DFT results

| Formula | Case | Theory | Remark | C_Q (e²qQ/h) of ¹¹⁵In [MHz] | Electric-field-gradient (EFG) asymmetry η |
|---|---|---|---|---|---|
| amorphous indium zinc oxide with an atomic In:Zn ratio of 1:2 | In atom (bonded to 6 O; 2.65 Å from the defect) at interstitial H (charge -1; as a hydroxyl; nearest metals Zn at 2.3 Å, Zn at 2.5 Å, In at 2.6 Å, In at 2.6 Å and In at 2.8 Å) | r²SCAN | such values missed their lab check, which had only other elements; a learned potential made the glass; it may ionize in a larger cell; metals trap two of the electrons, and in HSE06 such forms are almost never as stable as charge +1; includes a lasting rearrangement of the glass | -109 | 0.44 |